Simulation summary

CoHfO3 in R-3
functional: DFT-PBE
magnetization M: 0.60 Bohr magnetons per atom